Calculated properties

With HSE06 ΔSCF on r2SCAN geometries, we obtain for a Ga atom (neighbours O at 1.83, 1.84, 1.93, 1.96 and 2.20 Å; nearest metal Ga at 3.01 Å; 2.26 Å from the defect) at interstitial H (charge +1; as a hydroxyl; nearest metals Ga at 2.3 Å, Zn at 2.4 Å, Ga at 2.5 Å, Zn at 2.7 Å and Ga at 2.9 Å) in amorphous oxide with a metal composition of In:Ga:Zn = 1:2:1 (remark: not checked against measurements; a learned potential made the glass; without the cell's charged background, about 0.2 eV higher per unit of positive charge) a core-level Ga 2p binding-energy shift (relative to its element's mean in the defect-free film) of 0.19 eV.
With B2GP-PLYP-D3(BJ)//ωB97X-D3(BJ), we obtain for gaseous RhI⁻ (doublet, anion of: rhodium monoiodide) an electronic energy of the quartet relative to the doublet of 0.26 eV.
Calculations on a pair of scandium atoms replacing aluminum at the 180-degree domain wall on (11$\bar{2}$0) in wurtzite AlN (armchair-type inversion boundary, defect complex of charge 0 at fractional coordinates (0.333, 0.667, 0) and (-0.667, -0.333, 0) of the nonpolar parent phase, one per 107 Å² of wall, flat-wall motion imposed) with PBEsol on r2SCAN+rVV10 geometries (remark: not checked against measurements) yield a highest overall climb for the wall to pass the defect (easier direction) of 1.978 eV, a highest overall climb for the wall to pass the defect (harder direction) of 1.978 eV and a barrier for the same area of wall without the defect of 1.873 eV.
With HSE06 on r2SCAN geometries, we obtain for an O atom (bonded to 2 Ga and 2 Zn; 3.57 Å from the defect) at interstitial H (charge +1; as a hydroxyl; nearest metals Zn at 2.7 Å, Zn at 2.7 Å, Zn at 2.7 Å, Zn at 3.5 Å and In at 3.8 Å) in InGaZnO$_4$ (amorphous, low density, 5.24 g/cm³) (remark: such values missed their lab check; a learned potential made the glass) a quadrupole coupling C_Q of ¹⁷O of -3.22 MHz.
Calculations on Ti on Ta's site at the 1/2⟨111⟩ edge dislocation in Ta (space group Im-3m) (Burgers vector 1/2⟨111⟩, line along ⟨112⟩, glide plane (110), one defect per 8.0 Å of line) with GGA-PBEsol yield a distance from Ti to its nearest atom (at the core) of 2.52 Å, a Löwdin charge of Ti (at the core) of 0.32 e, a distance of its best site from the core's centre of 1.1 Å and an excess Voronoi volume of its best site in the clean core of -3.2 %.
With LAK on r2SCAN geometries, we obtain for an O atom (bonded to 3 In; 3.59 Å from the defect) at an O vacancy (charge 0; the missing O was bonded to 3 In; nearest metals In at 1.7 Å, In at 2.1 Å, In at 2.1 Å, In at 3.1 Å and In at 3.6 Å) in amorphous oxide with a metal composition of In:Ga:Zn = 10:1:1 (remark: such values missed their lab check; a learned potential made the glass) a quadrupole coupling C_Q of ¹⁷O of 3.57 MHz.
With r2SCAN+rVV10, we obtain for V-doped t-HfO$_2$ (P42/nmc) with 12.5% of cation sites substituted and 3.12% of cation sites vacant for charge compensation (fully relaxed, single Hf$_{27}$V$_4$O$_{64}$ SQS) (remark: this method missed its lab check; the tetragonal cell is distorted, and is tetragonal only on average) an energy relative to the polar Pca21 phase of -15.2 meV per formula unit.
Calculations on the reaction cyclo[CH2CH2CH2CH2CH2CH2]* → cyclo[CH2CH2CH2CH2CH2CH]* + H* on Al-terminated γ-TiAl(110) with harmonic transition-state theory on RPBE//rev-vdW-DF2 (remark: a lower minimum than the products' lies just after the saddle) yield a log10 of the backward rate constant in s⁻¹ (300 °C, per site at unit coverages) of 1.9.
With TASK on r2SCAN geometries, we obtain for the (111) extrinsic stacking fault in ZnTe (space group F$\bar{4}$3m, No. 216) (image separation of 57 Å) (remark: not checked against measurements; a shift away from the gap comes only from the repetition) a theoretical band gap narrowing of -0.002 eV, a valence band edge relative to the perfect crystal's of 0.006 eV and a conduction band edge relative to the perfect crystal's of 0.008 eV.
Calculations on CH3CHCH3 adsorbed on Ni/Si-terminated NiSi(111) with RPBE//rev-vdW-DF2 (remark: the same calculation in rev-vdW-DF2 missed its lab check) yield a formation energy (against CH4(g) and H2(g)) of 1.69 eV.
Calculations on the first intermediate in the aqueous cleavage of the Si-Si bond of Si(OH)-Si under the dimer of a nine-atom cage cut from Si(100) and capped with H (a cluster model of silicon) by HF (3 further explicit waters, etchant at 1 mol/L, associative path; at this point: adduct) with B3LYP-D4/C-PCM yield a Si-Si distance (bond to the leaving group) of 2.493 Å, a Si-F distance (new bond) of 1.829 Å and an angle between the new bond and the bond to the leaving group of 177 degrees.
With rev-vdW-DF2, we obtain for SiHBr$_2$* → SiHBr* + Br* on the Si/Ti-terminated C54-TiSi$_2$(131) surface (lattice parameters a < b < c) (remark: not checked against measurements) a reaction energy (each species adsorbed separately) of -0.81 eV.
Calculations on Mg substituting for Al at an a-type threading edge dislocation (TED) in AlN (space group P6$_3$mc, No. 186) (Burgers vector 1/3⟨11-20⟩, line along [0001], glide plane (1-100), core structure: 4 ring, one defect per 10.0 Å of line) with r²SCAN (remark: not checked against measurements) yield a transition level above the bulk valence band (0/-1, at the core) of 0.91 eV and a transition level above the bulk valence band (0/-1, in the bulk) of 0.30 eV.
With r2SCAN ΔSCF on r2SCAN+rVV10 geometries, we obtain for a C atom (in CH3; bonded to 3 H, and to O of the surface) of reacted CH2 (turned into CH3 (with H from the slab, on O)) on hydroxylated α-Al$_2$O$_3$(0001) (15.3 bridging OH/nm²) (surface coverage 0.73 nm⁻²) (remark: not checked against measurements; other products may be lower) a core-level C 1s binding-energy shift (relative to C bonded to 4 H in gaseous CH4) of -0.54 eV, an initial-state part of the C 1s shift (relative to C bonded to 4 H in gaseous CH4) of 0.96 eV and a final-state (screening) part of the C 1s shift (relative to C bonded to 4 H in gaseous CH4) of -1.50 eV.
Calculations on an isolated pair of neutral Li and Mo atoms (lowest electronic state found) with scalar-relativistic r2SCAN yield a highest occupied orbital energy (0.35 Å apart) of -4.56 eV, a highest occupied orbital energy (0.4 Å apart) of -4.08 eV, a highest occupied orbital energy (0.45 Å apart) of -3.74 eV, a highest occupied orbital energy (0.5 Å apart) of -3.48 eV, a highest occupied orbital energy (0.6 Å apart) of -5.09 eV and a highest occupied orbital energy (0.7 Å apart) of -5.14 eV.
Calculations on SF$_6$ on NH$_2$/H-terminated Si(100)-(2×1), one of each per dimer, with the NH$_2$ groups all on one side of the dimer row (coverage 0.85 per nm², reacted: split into SF4 (unbound) and 2 × F (on Si), 2 S-F bonds opened) with ωB97M-V//r2SCAN+rVV10 (remark: not checked against measurements; other products may be lower) yield a reactive adsorption energy from the gas (negative if exothermic) of -4.16 eV.
Calculations on the gas-phase dissociation i-C4H10 → iPr + CH3 (parent molecule: isobutane) with ωB97M-V//ωB97X-D3(BJ) (remark: not checked against measurements) yield a bond dissociation energy at 0 K of 3.69 eV.
With HSE06 on r2SCAN+rVV10 geometries, we obtain for a 5-layer stack of BN in Ab Bc Cb Ac Ca stacking (sites lettered from the bottom, anions in capitals) (remark: not checked against measurements) a mean electrostatic potential at layer 2's atoms minus layer 1's (from the bottom) of 132.1 mV, a mean electrostatic potential at layer 3's atoms minus layer 2's (from the bottom) of 0.9 mV, a mean electrostatic potential at layer 4's atoms minus layer 3's (from the bottom) of -115.9 mV and a mean electrostatic potential at layer 5's atoms minus layer 4's (from the bottom) of -22.4 mV.
Calculations on a $\mathrm{Se_{O}}$ center in monoclinic HfO$_2$ (space group P2$_1$/c, No. 14) (O site with Hf coordination number 4 and average bond distance 2.20 Å, supercell moment 0 μB for charge +6, 1 μB for charge +5, metastable atomic arrangement for charge +6) with DD-r2SCAN (remark: it has rearranged away from the named sites; one charge is never the lowest (negative U); an unsure charge correction) yield a transition level above valence band (+6/+5) of 0.92 eV and a transition level below conduction band (+6/+5) of 5.66 eV.
Calculations on an O atom (neighbours Zn at 2.01 Å (which has 4 O), In at 2.14 Å (5 O), In at 2.21 Å (6 O), In at 2.23 Å (5 O)) in amorphous In-Ga-Zn oxide (In:Ga:Zn = 3:1:2) (defect-free, quenched sample 4) with r2SCAN ΔSCF (remark: not checked against measurements; a learned potential made the glass) yield a core-level O 1s binding-energy shift (relative to its element's mean in the defect-free film) of 0.27 eV.
Calculations on the Si–Ge bond-breaking step in the wet etching of SiGe (modeled by the Si(GeH$_3$)(OH)$_2$-GeH$_3$ cluster) by aqueous HF with HCl (associative route in 1 M pre-associated etchant with 3 extra explicit solvent waters, an alternative to the lowest-lying route located) with PBE0-D3(BJ)/SMD//B3LYP-D4 (remark: this method missed its lab check; ωB97M-V's barriers for Ge and SiGe are far above those from measured etch rates) yield a Gibbs energy barrier at 25 °C (largest rise from the reactants or any minimum reached first) of 84.5 kJ/mol.
Calculations on a $\mathrm{Ti_{Zr}}$ center in monoclinic ZrO$_2$ (space group P2$_1$/c, No. 14) (charge +2, spin 1, about C1 symmetry, nucleus: Zr with 7 O at 2.02 to 2.33 Å, 2.33 Å from the atom with the most spin) with PBEsol on HSE06 geometries (remark: not checked against measurements; a lower, rearranged state exists) yield a quadrupole coupling eQVzz/h of ⁹¹Zr of 25.8 MHz.
Calculations on the wet-chemical oxidation of SiGe by aqueous peracetic acid as modeled at the Si-H bond of the Si(GeH$_3$)$_3$-H cluster (single-step oxidation in 1 M etchant, 3 extra water molecules treated explicitly) with r2SCAN-D4/SMD//B3LYP-D4 (remark: this method missed its lab check; B3LYP-D4 and ωB97M-V disagree, so the saddle may be misplaced) yield a Gibbs energy barrier at 25 °C (largest rise from the reactants or any minimum reached first) of 74.6 kJ/mol and a log10 of the Eyring rate per bond in s⁻¹ (25 °C, 1 mol/L of etchant) of -0.3.
Calculations on HCOOH adsorbed on methylated a-SiO$_2$ slab modeling SiOCH, bearing 2.8 Si-CH$_3$ groups and 1.4 OH groups per nm² (1.45 nm² supercell) with r2SCAN+rVV10 (remark: one patch of a glass that a learned potential made; the slab may have a lower form) yield a shortest distance from the molecule's O to the surface's H of 1.80 Å, a shortest distance from the molecule's H to the surface's O of 2.13 Å and a net Bader charge of the adsorbed molecule of 0.01 e.